First-principles data

| formula | theory | net Bader charge on the adsorbate [e] | work function change on adsorption (one adsorbate per 1.12 nm²) [eV] | highest harmonic wavenumber of the adsorbate [cm-1] |
|---|---|---|---|---|
| adsorbed CHCHCHCHCHO on Mo(110) | rev-vdW-DF2 | -1.88 | -0.57 | 3065 |